Calculated properties

| crystal | symmetry | theory | mean atomic volume [Å³ per atom] |
|---|---|---|---|
| AgIn3Sb2Te2 | Cmm2 | r²SCAN+rVV10 | 34.1 |
| HfVO4 | P2/c | HSEsol | 10.0 |
| LiU3O8 | P-6, no. 174 | DFT-HSE06 | 14.2 |
| RbTiSe2 | C2/c, no. 15 | r²SCAN+rVV10 | 31.7 |